Simulation summary

compound & case & functional & remark & result \\
\hline
methylated a-SiO2 slab modeling SiOCH, bearing 2.8 Si-CH3 groups and 1.4 OH groups per nm² & reaction O-H* + B2H6 → O-BH2* + BH3* + H2 (with further changes of bonds), at a gas pressure of 10 Pa, in a 1.45 nm² simulation cell & transition-state theory on HSE06-D3(BJ)//r2SCAN+rVV10 & not checked against measurements; one patch of a glass that a learned potential made; other bonds change too; the slab may have a lower form & Arrhenius activation energy of desorption of the gaseous product (250 °C) 0.26 eV; log10 of the rate constant of desorption of the gaseous product in s⁻¹ (250 °C) 10.3 \\
amorphous TiO2 with 4.1 OH per nm² & reaction O-H* + Hf(NMe2)4 → O-Hf(NMe2)3* + HNMe2 (Hf(NMe2)4 = tetrakis(dimethylamido)hafnium) at a full inhibitor layer of aniline (bound by aniline + OH* → C6H6N* + H2O; 2.7 per nm²), less one molecule per cell,, 1.46 nm² cell, gas at 10 Pa & transition-state theory on rev-vdW-DF2//r2SCAN+rVV10 & not checked against measurements; one patch of a glass that a learned potential made; the separated products may be too high; with estimated vibrations & Arrhenius activation energy of desorption of the gaseous product (250 °C) 0.96 eV; log10 of the rate constant of desorption of the gaseous product in s⁻¹ (250 °C) 8.8 \\
amorphous HfO2 with 6.7 OH per nm² & reaction [C2H3O2]* + Ru(tmm)(CO)3 → [C2H3O2]Ru(tmm)(CO)2* + CO (Ru(tmm)(CO)3 = tricarbonyl(trimethylenemethane)ruthenium) at a full inhibitor layer of acetic acid (bound by AcOH + OH* → C2H3O2* + H2O; 6.7 per nm²), 1.19 nm² cell, gas at 10 Pa & transition-state theory on r2SCAN+rVV10 & not checked against measurements; one patch of a glass that a learned potential made; with estimated vibrations & Arrhenius activation energy of desorption of the gaseous product (250 °C) 0.20 eV; log10 of the prefactor of desorption of the gaseous product in s⁻¹ (250 °C) 13.9; log10 of the rate constant of desorption of the gaseous product in s⁻¹ (250 °C) 11.9 \\
a-Ta2O5 with a surface OH coverage of 4.7 per nm² & reaction O-H* + HfI4 → O-HfI3* + HI, at a gas pressure of 10 Pa, in a 1.27 nm² simulation cell & transition-state theory on HSE06-D3(BJ)//r2SCAN+rVV10 & not checked against measurements; one patch of a glass that a learned potential made; the slab has a lower form & Arrhenius activation energy of desorption of the gaseous product (250 °C) 0.59 eV; log10 of the rate constant of desorption of the gaseous product in s⁻¹ (250 °C) 9.4 \\
β-Si3N4(0001) with 6.0 OH and 6.0 NH per nm² & reaction O-H* + HfCp2Cl2 → O-Hf(C5H5)2Cl* + HCl (HfCp2Cl2 = dichlorobis(cyclopentadienyl)hafnium), 1.50 nm² cell, gas at 10 Pa & transition-state theory on HSE06-D3(BJ)//r2SCAN+rVV10 & not checked against measurements; the slab has a lower form & Arrhenius activation energy of desorption of the gaseous product (250 °C) 0.32 eV; log10 of the rate constant of desorption of the gaseous product in s⁻¹ (250 °C) 12.0 \\